Computed values

formula  space group  case  method  surface energy [J/m²]
triclinic NaMg₂Si₃O₈(OH)  P-1  (001) facet  r²SCAN  0.9